First-principles data

Task: estimate the r2SCAN+rVV10 result for the band of the Si-O stretch of OH bonded to Si (mixed with the bend of OH bonded to Si; motion of the slab's own bonds; 6 modes per cell) at the reacting site before the step O-H* + SiMe2(NMe2)2 → O-SiMe2(NMe2)* + HNMe2 on SiO2(101) (α-cristobalite, 4.9 single silanols/nm²) (1.6 nm² cell) (remark: such values missed their lab check in r2SCAN+rVV10).
Answer: ω_harm (lowest mode of the band) 890 cm-1, highest harmonic normal-mode frequency within the band 957 cm-1, harmonic frequency (E ⊥ surface) 924 cm-1 and band position (harmonic, electric vector parallel to the surface) 911 cm-1

Q: What does r2SCAN+rVV10 give for the band of the bend of SiH bonded to three Si (8 modes per cell) at the reacting site after the step Si-H* + Hf(MeCp)2Me(OMe) → Si-Hf(MeCp)2(OMe)* + CH4 on (2×1)-reconstructed Si(100) surface with each dimer atom capped by a single H (1.2 nm² cell) (remark: the product may have lower forms)?
A: The ω_harm (lowest mode of the band) is 594 cm-1 and the highest harmonic normal-mode frequency within the band is 693 cm-1.